DFT results

When trigonal BaGeTeO6 in P312 is calculated with DFT-r2SCAN, the r2SCAN-BTE phonon thermal conductivity at 300 K, maximised over all directions is 10.10 W/(m K).
When rhombohedral Tl3GeTe3 in R-3 (temperature: 300) is calculated with r2SCAN+rVV10, the r2SCAN-BTE phonon thermal conductivity at 300 K, maximised over all directions is 0.28 W/(m K), the isotope-pure κph at T = 300 K, averaged over directions (BTE, r2SCAN) is 0.26 W/(m K), the relative weight of four-phonon processes in the scattering of heat-conducting phonons at 300 K (r2SCAN Boltzmann transport) is 20.2 %, the Λ50 at 300 K (phonon BTE, r2SCAN) is 7.3 nm, the lattice thermal conductivity κa at 300 K from r2SCAN BTE calculations is 0.28 W/(m K) and the lattice thermal cond. κ_latt ∥ b (T = 300 K, r2SCAN, Boltzmann eq.) is 0.28 W/(m K).
When monoclinic PdSiSe3 in C2/m is calculated with r2SCAN+rVV10, the r2SCAN-BTE phonon thermal conductivity at 300 K, maximised over all directions is 24.37 W/(m K).
We ran DFT-r2SCAN on tetragonal RaLa2ZnTe5 in I4/mcm (temperature: 300) and found that its r2SCAN-BTE phonon thermal conductivity at 300 K, maximised over all directions is 0.57 W/(m K), its isotope-pure κph at T = 300 K, averaged over directions (BTE, r2SCAN) is 0.55 W/(m K), its relative weight of four-phonon processes in the scattering of heat-conducting phonons at 300 K (r2SCAN Boltzmann transport) is 12.7 %, its Λ50 at 300 K (phonon BTE, r2SCAN) is 11.1 nm, its lattice thermal conductivity κa at 300 K from r2SCAN BTE calculations is 0.57 W/(m K) and its lattice thermal cond. κ_latt ∥ b (T = 300 K, r2SCAN, Boltzmann eq.) is 0.57 W/(m K).